- tetragonal AgAl3 in P4/nmm, (110) surface, 4.1 Å film: r²SCAN electronic density of states near the Fermi level (within about 0.2 eV) 0.441 states/eV per atom
- N2S3Cl2 in P21: r2SCAN+D4 volume per atom 21.3 Å^3/atom
- monoclinic CHf5N4 in C2/m, (100) surface, 13.9 Å film: r²SCAN ⟨dNN⟩ 2.187 Å, z_max − z_min of the slab's atomic positions 12.66 Å, minimum distance between any two atoms 2.020 Å
- rhombohedral Al4Pt2Ru in R-3m: PET-MAD-S 1.6 (machine-learned potential) bulk elastic modulus 155 GPa
- rhombohedral Sb2SnTe4 in R-3m: revPBE0 theoretical widest gap in the density of states around EF 1.066 eV, theoretical E_LUMO − E_HOMO 1.066 eV
- RbKNaSb in F-43m, (110) surface, 5.8 Å film: HISS theoretical band gap 0.61 eV
- monoclinic O5SnTe in C2/c: MACE-MPA-0 (machine-learned potential) isotropic shear modulus μ (Hill approximation) 20.92 GPa, Young's modulus (Voigt–Reuss–Hill average) 53.77 GPa, ω_max(Γ) of the simulation cell 799.4 cm^-1, Voigt-Reuss-Hill Poisson ratio ν_VRH 0.285, longitudinal sound velocity vl (polycrystalline) 3.859 km s⁻¹, transverse wave speed cT in a polycrystalline solid 2.115 km s⁻¹
- tetragonal AlCoGe in P4/nmm: PET-OMat-S (machine-learned potential) E_form -0.34 eV atom⁻¹
- triclinic CuRb2Se4Ta in P-1: HSE theoretical widest gap in the density of states around EF 2.938 eV, theoretical E_LUMO − E_HOMO 2.938 eV
- monoclinic S2Se6TaW3 in Pm, neutral antisite W on the Se sublattice (site 5 of 6), 24-atom cell, from the pure elements: PET-OMat-S (machine-learned potential) (remark: doubtful: it includes the strain energy of another functional's geometry) E_f 4.89 eV
- rhombohedral Fe2O3 in R-3c, Al replacing Fe, 1 in 16: GGA-PBEsol electronic density of states near the Fermi level (within about 0.4 eV) 0.693 states/eV per atom, spin polarization near EF -79.52 %, total magnetic moment per cell 15 Bohr magnetons, largest atomic spin magnetic moment 0.960 Bohr magnetons
- orthorhombic BeRuSi in Fmm2: PBEsol+DMFT theoretical band gap 0.00 eV
- trigonal GePdSc in P31m, Pb replacing Ge (next to 6 Pd and 3 Sc), 1 in 9: PBEsol+DMFT largest persistent d-electron local moment in the paramagnet 0.025 Bohr magnetons, maximum instantaneous local moment of a d shell 0.765 Bohr magnetons
- CaMgGe in P4/nmm, (100) surface, 13.1 Å film: HSE12s (remark: doubtful: it includes the strain energy of another functional's geometry) E_surf 0.93 J/m2
- cubic Mg3NZn in Pm-3m: PET-MAD-S 1.6 (machine-learned potential) bulk elastic modulus 76 GPa
- orthorhombic Co5MoNbW in Amm2, neutral Nb vacancy defect, 32-atom cell: GGA-PBEsol electronic density of states near the Fermi level (within about 0.4 eV) 1.188 states/eV per atom, spin polarization near EF 0.68 %, total magnetic moment per cell 0.309 Bohr magnetons